Calculated properties

Task: estimate the r2SCAN+rVV10 result for Sb-121 Moessbauer spectrometry of orthorhombic Sc3HfSb4 (Cmmm, orthorhombic).
Answer: average Mössbauer isomer shift (IS) referenced to InSb 1.51 mm/s

Task: estimate the r2SCAN+rVV10 result for Sb-121 Moessbauer spectrometry of orthorhombic Rb2BaCdSb2 (Pmc21, orthorhombic).
Answer: average Mössbauer isomer shift (IS) referenced to InSb 0.75 mm/s

Q: What does r2SCAN give for Sb-121 Moessbauer spectrometry of monoclinic Bi3Cu2Sb3O14 (C2/m, monoclinic)?
A: The average Mössbauer isomer shift (IS) referenced to InSb is 8.05 mm/s.

Q: What does r2SCAN+rVV10 give for Sb-121 Moessbauer spectrometry of triclinic Sb17S27 (P1, triclinic)?
A: The average Mössbauer isomer shift (IS) referenced to InSb is -5.60 mm/s.

Q: What does r2SCAN+rVV10 give for Sb-121 Moessbauer spectrometry of rhombohedral Mg6Sb5 (R-3c, rhombohedral)?
A: The average Mössbauer isomer shift (IS) referenced to InSb is 0.69 mm/s.

Q: What does r2SCAN give for the 121Sb Mössbauer spectrum of Ca2Pd4CuSb3 (P-4m2)?
A: The average Mössbauer isomer shift (IS) referenced to InSb is 1.58 mm/s.

Task: estimate the r2SCAN+rVV10 result for Sb-121 Moessbauer spectrometry of triclinic K2Sb2Te3S (P1, triclinic).
Answer: average Mössbauer isomer shift (IS) referenced to InSb -4.60 mm/s

Task: estimate the r2SCAN+rVV10 result for Sb-121 Moessbauer spectrometry of orthorhombic YSb2 (Pnma, orthorhombic).
Answer: average Mössbauer isomer shift (IS) referenced to InSb -0.48 mm/s

Q: What does r2SCAN+rVV10 give for the 121Sb Mössbauer spectrum of GeSb3Se6 (R3)?
A: The average Mössbauer isomer shift (IS) referenced to InSb is -4.71 mm/s.

Q: What does r2SCAN give for the 121Sb Mössbauer spectrum of CaIr2Sb2 (P4/nmm)?
A: The average Mössbauer isomer shift (IS) referenced to InSb is 2.35 mm/s.

Q: What does r2SCAN give for the 121Sb Mössbauer spectrum of Sr2Cu3AuSb4 (P-4m2)?
A: The average Mössbauer isomer shift (IS) referenced to InSb is 0.12 mm/s.

Q: What does r2SCAN give for Sb-121 Moessbauer spectrometry of monoclinic HfTiRh2Sb2 (Pm, monoclinic)?
A: The average Mössbauer isomer shift (IS) referenced to InSb is 2.66 mm/s.

Q: What does r2SCAN give for Sb-121 Moessbauer spectrometry of tetragonal Sr2CaRh4Sb3 (P-4m2, tetragonal)?
A: The average Mössbauer isomer shift (IS) referenced to InSb is 1.93 mm/s.

Q: What does r2SCAN give for the 121Sb Mössbauer spectrum of Ti2NbSb2 (Cmc21)?
A: The average Mössbauer isomer shift (IS) referenced to InSb is 1.94 mm/s.

Q: What does r2SCAN give for the 121Sb Mössbauer spectrum of Mn2CuSb3 (P-4m2)?
A: The average Mössbauer isomer shift (IS) referenced to InSb is -0.98 mm/s.

Task: estimate the r2SCAN+rVV10 result for the 121Sb Mössbauer spectrum of Ba2SrIn2Sb4 (C2/m).
Answer: average Mössbauer isomer shift (IS) referenced to InSb 0.19 mm/s

Task: estimate the r2SCAN+rVV10 result for Sb-121 Moessbauer spectrometry of tetragonal Y2ZrSb3 (I4/mmm, tetragonal).
Answer: average Mössbauer isomer shift (IS) referenced to InSb 1.52 mm/s

Q: What does r2SCAN give for Sb-121 Moessbauer spectrometry of monoclinic VSb2 (C2/m, monoclinic)?
A: The average Mössbauer isomer shift (IS) referenced to InSb is -0.37 mm/s.

Task: estimate the r2SCAN+rVV10 result for Sb-121 Moessbauer spectrometry of monoclinic Ca2YHfSb4 (P2/m, monoclinic).
Answer: average Mössbauer isomer shift (IS) referenced to InSb 1.06 mm/s

Task: estimate the r2SCAN+rVV10 result for Sb-121 Moessbauer spectrometry of monoclinic Ba2Sr3Sb4 (P21/c, monoclinic).
Answer: average Mössbauer isomer shift (IS) referenced to InSb 1.01 mm/s

Task: estimate the r2SCAN+rVV10 result for the 121Sb Mössbauer spectrum of InSb2Se (R3m).
Answer: average Mössbauer isomer shift (IS) referenced to InSb -2.50 mm/s

Task: estimate the r2SCAN result for the 121Sb Mössbauer spectrum of AgSb3S5 (C2/m).
Answer: average Mössbauer isomer shift (IS) referenced to InSb -7.37 mm/s

Task: estimate the r2SCAN result for Sb-121 Moessbauer spectrometry of monoclinic MgPd3Sb2 (C2/m, monoclinic).
Answer: average Mössbauer isomer shift (IS) referenced to InSb -0.02 mm/s

Q: What does r2SCAN+rVV10 give for Sb-121 Moessbauer spectrometry of monoclinic K5SnSb3 (P21/c, monoclinic)?
A: The average Mössbauer isomer shift (IS) referenced to InSb is 0.39 mm/s.

Q: What does r2SCAN give for the 121Sb Mössbauer spectrum of BaRhCuSb2 (P4/nmm)?
A: The average Mössbauer isomer shift (IS) referenced to InSb is 0.95 mm/s.

Task: estimate the r2SCAN+rVV10 result for Sb-121 Moessbauer spectrometry of orthorhombic Ba3SbP (Cmmm, orthorhombic).
Answer: average Mössbauer isomer shift (IS) referenced to InSb 1.09 mm/s

Q: What does r2SCAN+rVV10 give for Sb-121 Moessbauer spectrometry of orthorhombic K4Sb3 (Cmcm, orthorhombic)?
A: The average Mössbauer isomer shift (IS) referenced to InSb is -0.07 mm/s.

Q: What does r2SCAN+rVV10 give for Sb-121 Moessbauer spectrometry of monoclinic Ca3TmSb3 (Cc, monoclinic)?
A: The average Mössbauer isomer shift (IS) referenced to InSb is 1.51 mm/s.

Task: estimate the r2SCAN+rVV10 result for Sb-121 Moessbauer spectrometry of monoclinic LaSb3S6 (P21/m, monoclinic).
Answer: average Mössbauer isomer shift (IS) referenced to InSb -6.00 mm/s

Task: estimate the r2SCAN result for Sb-121 Moessbauer spectrometry of tetragonal Ba2Rh4InSb3 (P-4m2, tetragonal).
Answer: average Mössbauer isomer shift (IS) referenced to InSb 1.39 mm/s

Q: What does r2SCAN give for the 121Sb Mössbauer spectrum of La2Ni3Sb4 (P-4m2)?
A: The average Mössbauer isomer shift (IS) referenced to InSb is 1.10 mm/s.

Q: What does r2SCAN+rVV10 give for Sb-121 Moessbauer spectrometry of monoclinic CaY5Sb6 (C2/m, monoclinic)?
A: The average Mössbauer isomer shift (IS) referenced to InSb is 1.25 mm/s.